Calculated properties

BaPbSO₆ (P312) | PET-MAD-S 1.6 (machine-learned potential) | lowest optical phonon frequency at Γ (imaginary shown as negative) 85.42 1/cm
LiZnAsO₄ (I-4) | AM05 (remark: without LO-TO splitting) | highest-frequency Γ mode without LO–TO splitting 744 1/cm
NiCoGa₂ (P4/mmm) | OFR2 | theoretical energy gap 0.00 eV
Y₄Te₃S₄ (C2/m) | OFR2 | conduction-band effective mass 0.40 m_e